## a-SiO2 with a surface OH coverage of 4.1 per nm², reaction [C4H9O3P]H* + Hf(OtBu)4 → [C4H9O3P]Hf(OtBu)3* + tBuOH (Hf(OtBu)4 = tetrakis(tert-butoxo)hafnium) at a full inhibitor layer of butylphosphonic acid (bound by BuPO3H2 + OH* → PC4H10O3* + H2O; 3.4 per nm²), less one molecule per cell,, 1.45 nm² cell, gas at 10 Pa
transition-state theory on ωB97M-V//r2SCAN+rVV10 results
remark: not checked against measurements; a chelated product may be lower; an upper limit; one patch of a glass that a learned potential made; the slab has a lower form; with estimated vibrations
E_A (Arrhenius) for volatile product desorption at 250 °C: 0.88 eV
log10 k in s⁻¹ for the product desorption step at 250 °C: 8.9